First-principles data

When Pb2FeTaO6 in Fm-3m (+3% uniaxial strain along [111]) is calculated with PBEsol (remark: not the ground state), the magnetization M is 0.50 Bohr magnetons per atom.
We ran HSE06@PBE on Ge$_2$HfO$_8$Si in P3 and found that its theoretical bandgap energy is 6.10 eV.
We ran PBE0@PBE on Ga$_2$O$_6$SrZr in R32 and found that its theoretical min. direct gap is 5.849 eV.
When a sheet of NbSe2 (-1.2% biaxial strain in its plane) is calculated with SevenNet-0 (machine-learned potential), the elastic strain energy is 3.158 meV atom⁻¹ and the mean in-plane stress (σ$_{xx}$ + σ$_{yy}$)/2 (negative in compression) is -1.198 N/m.